Calculated properties

crystal	space group	method	modulus of elasticity in shear [GPa]	modulus of elasticity [GPa]	Poisson's ratio	mass density [g/cc]	K [GPa]	universal elastic anisotropy index	observed
P1 Se3 Y4	Cmmm	r²SCAN	48.7	122	0.25	5.45	81.8	1.1	-
Zn1 Zr3	Pm-3n	r²SCAN	54.4	138	0.27	6.82	99.7	0.19	-
In1 Ru2 Y2	Immm	r²SCAN	39.2	105	0.34	7.67	106	0.45	-
Ag1 Ca4 Zn3	Pmm2	r²SCAN	14.9	39.4	0.32	3.65	35.3	0.74	-
Au1 Co1 Zr4	P4/mcc	r²SCAN	25.4	71.4	0.40	8.67	122	1.5	-
B3 Ca4 Dy1 O10	Cm	r²SCAN	45.1	119	0.32	3.85	110	0.39	-
Ag3Sn	P-6m2	r²SCAN	12.2	34.8	0.43	9.39	79.3	4.1	Ag3Sn (Pmmn): Young's modulus = 78.9 GPa (nanoindentation), density = 9.83 g/cm³ (aged filings)
Fe1 La5 O16 Re3	P-1	r2SCAN+U	59.9	158	0.32	7.99	146	0.32	-
Ba3 O5 V1	I4/mcm	r2SCAN+U	35.2	91.7	0.30	5.74	76.3	0.61	-
Ag1 Er1 Ge1	P-62m	r²SCAN	58.9	147	0.24	9.60	95.4	0.06	-
O1 Zr3	P6_322	r²SCAN	61.2	160	0.31	6.70	141	0.45	-
Ag1 Pt1 Sc4	F-43m	r²SCAN	28.3	76.4	0.35	6.37	85.1	0.18	-